α-Cu2P2O7
functional: r²SCAN+rVV10
shear modulus: 52 GPa
Young's modulus: 131 GPa

tetragonal Ti2RhCu2Ge2Si2 (space group P4/nmm, No. 129)
functional: r²SCAN
density: 6.88 g/cm³
energy above competing phases: 80 meV/atom
cohesive energy: 4.87 eV/atom
states at Fermi level: 0.39 per eV per atom

trigonal titanium tin arsenide (TiSn2As4) (space group P3m1, No. 156)
functional: r²SCAN+rVV10
calculated band gap: 0.00 eV

orthorhombic LiGd2HI4 (space group Pmma, No. 51)
functional: r²SCAN
density: 6.03 g/cm³
energy above competing phases: 100 meV/atom
cohesive energy: 3.38 eV/atom

Ti2InN MAX phase(10-12) slab
functional: r²SCAN
surface energy: 1.77 J/m²

tetragonal chromium niobium tungsten oxide (Cr3Nb2WO12) (space group I41md, No. 109)
functional: r²SCAN+U
volume: 10.8 Å³ per atom

monoclinic manganese niobium oxide (Mn3NbO6) (space group C2/c, No. 15)
functional: r²SCAN
density: 5.10 g/cm³
cohesive energy: 5.62 eV/atom
states at Fermi level: 0.323 per eV per atom

Ba2AgAu6 (space group C2/m)
functional: r²SCAN
net magnetic moment: 0.00 μB per atom

tetragonal CuBS2 (space group P-4m2, No. 115)
functional: r²SCAN
shear modulus: 68 GPa
Young's modulus: 171 GPa

Ti2Co6NiSi3 (space group P-3m1)
functional: r²SCAN
formation energy: -0.52 eV per atom

cubic hafnium tungsten nitride (Hf3WN6) (space group Ia-3, No. 206), (111) slab
functional: r²SCAN
surface energy: 1.28 J/m²

trigonal intermetallic Nb2V5Cu3 (space group P-3m1, No. 164)
functional: r²SCAN
formation energy: 0.03 eV per atom

Mn3Fe9O16 (space group P2)
functional: r²SCAN+U
volume: 10.9 Å³ per atom

rhombohedral scandium zirconium tantalum carbide (Sc2Zr2Ta7C9) (space group R-3m, No. 166)
functional: r²SCAN
density: 10.90 g/cm³
energy above competing phases: 10 meV/atom
cohesive energy: 8.00 eV/atom
states at Fermi level: 0.21 per eV per atom

monoclinic bismuth niobium oxide (Bi2NbO5) (space group P21/c, No. 14)
functional: r²SCAN+rVV10
density: 8.35 g/cm³
energy above competing phases: 45 meV/atom
cohesive energy: 5.27 eV/atom

monoclinic calcium titanium rhenium oxide (Ca2TiReO6) (space group P21/c, No. 14)
functional: r²SCAN
bulk modulus: 195 GPa